* CaCrO3, (001) film, ~8 Å thick, outermost O replaced by S: DFT (PBEsol) average nearest-neighbor distance ⟨dNN⟩ 1.985 Å, thickness d from the bottommost to the topmost atom 8.891 Å, minimum distance d_min from a substitution site to any atom in the rest of the slab 2.359 Å
* Cs4RuO4 (space group I4/m): r2SCAN meta-GGA (remark: not the ground state) a 8.631 Å, c-axis length 5.945 Å
* LaIrRhAs2 (space group P4/nmm, #129), (1 0 0) surface plane, 6.5 Å thick film: DFT (PBEsol) surface energy per unit area 1.27 J/m2
* InGa6As7 (space group Imm2, #44), Be_{Ga} (site 2 of 3), 1 out of 12: PET-OMat-S (machine-learned potential) substitutional energy 0.45 eV